DFT results

rhombohedral CdHg3Te5Zn (#160) by HSE06 → V/N 34.0 Å^3/atom
orthorhombic BrCaClI2Rb2 (#71) by HSE06 → V/N 41.2 Å^3/atom
Ga4NAs2P (P3m1) by PBEsol → V/N 19.1 Å^3/atom
YLuPdZnO6 (R3) by B3PW91 → V/N 11.9 Å^3/atom